At the r²SCAN level, Ca on Zr's site next to Ti on Zr's site in monoclinic ZrO2 (space group P21/c) (charge -2, atom: Ca with 7 O at 2.22 to 2.43 Å, part of the defect) shows a QTAIM atomic charge of Ca in the ground state of 1.57 e.
At the HSE level, Cu on Ga's site next to S on As's site in zinc-blende GaAs (space group F-43m) (in its lowest form at each charge) shows a relaxation volume at charge -1, Fermi level at the top of the valence band of -9.7 Å^3, an Ω_rel for q = -1 with EF at the conduction-band minimum of -28.5 Å^3, a strain derivative of the defect formation energy, dE_f/dε, for biaxial tension in the (001) plane, q = -1, EF at the VBM of 50 meV/%, a strain sensitivity of the defect formation energy under [110] uniaxial tensile stress, signed minimum over orientations (q = -1, Fermi level at VBM) of 24 meV/% and a max. dE_f/dε over orientations (uniaxial stress ∥ [110], tensile ε > 0, q = -1, EF = E_VBM) of 26 meV/%.